formula & space group & theory & m$_n$* parallel to the (001) plane [mₑ] & c-axis electron effective mass [mₑ] \\
\hline
RbNF6 & R-3 & DFT-r2SCAN & 2.0 & 2.5 \\